DFT results

We ran PBE0-D3(BJ) on the gas-phase reaction Ir(EtCp)(chd) → Ir(chd) + EtCp (chd: 1,3-cyclohexadiene) (remark: not checked against measurements) and found that its bond dissociation enthalpy at 298 K is 517.6 kJ/mol and its reaction entropy at 298 K and 1 bar is 221 J/(mol K).

We ran HSE06 hybrid DFT on Pca2₁ Hf0.75Zr0.25O2 with an uncompensated oxygen-vacancy concentration of 3.12% of the O sublattice (cell and ions relaxed to zero stress, single Hf24Zr8O62 SQS cell) (remark: not checked against measurements) and found that its mean static permittivity (at fixed strain) is 21.8, its mean optical permittivity is 4.82, its static permittivity along the long axis a (at fixed strain) is 19.1, its static permittivity along b (at fixed strain) is 23.4 and its static permittivity along the polar axis c (at fixed strain) is 22.9.

We ran transition-state theory on r2SCAN+rVV10 on pentakis(dimethylamido)tantalum adsorbed on a full inhibitor layer of acetylacetone (enol) (bound by Hacac → C5H7O2* + ½ H2; 2.7 per nm²) on clean copper (111) surface (lateral cell area 1.48 nm², under 10 Pa of gas) (remark: not checked against measurements; with estimated vibrations) and found that its log10 of the equilibrium fractional coverage by the intact molecule, ignoring reactions (250 °C) is -10.1.

We ran ωB97X-D3(BJ) on gaseous CH2FCF2 (name: 1,1,2-trifluoroethyl radical) and found that its shortest C-F bond length is 1.328 Å, its longest C-F bond length is 1.394 Å, its C-C distance is 1.489 Å and its C-H bond length is 1.092 Å.

When the gas-phase reaction SbCl2(NMe2) → SbCl2 + NMe2 is calculated with CCSD(T)//PBE0-D3(BJ) (remark: not checked against measurements), the bond dissociation enthalpy at 298 K is 240.7 kJ/mol.

When the gas-phase ligand exchange RhF6 + Al(CH3)3 → Rh(CH3)F5 + Al(CH3)2F is calculated with ωB97X-D3(BJ) (remark: a species has a lower, rearranged form; a species is a high-lying quartet, not what would really form), the Rh-C distance (new bond in the first product) is 2.12 Å, the Rh-C Mayer bond order (new bond in the first product) is 0.80 and the Hirshfeld charge on the Rh in the first product is 0.90 e.

When a C atom (bonded to 3 H and C, and to Ti of the surface) of intact adsorbed C2H6 on bare C54-TiSi2(001) (coverage 0.64 per nm²) is calculated with r2SCAN ΔSCF on r2SCAN+rVV10 geometries (remark: not checked against measurements; the thin slab distorts; the surface is metastable, as it has a lower form), the core-level C 1s binding-energy shift (relative to C bonded to 3 H and C in gaseous C2H6, after adding the adsorbate-free surface's work function) is -1.58 eV, the initial-state part of the C 1s shift (relative to C bonded to 3 H and C in gaseous C2H6, after adding the adsorbate-free surface's work function) is 1.06 eV and the final-state (screening) part of the C 1s shift (relative to C bonded to 3 H and C in gaseous C2H6, after adding the adsorbate-free surface's work function) is -2.64 eV.

When C_As in GaAs is calculated with r2SCAN with HSE06 band edges + a hydrogenic model with r2SCAN's band mass (remark: spin-orbit coupling matters here, and is left out; this method missed its lab check), the transition level above valence band (0/-1) is 0.03 eV and the transition level below conduction band (0/-1) is 1.33 eV. Experimentally, GaAs (F-43m) has a defect level above the valence band of 0.026 eV (for C, shallow acceptor). Experimentally, GaAs (zincblende, F-43m) has a defect level above the valence band of 0.026 eV (for C, acceptor).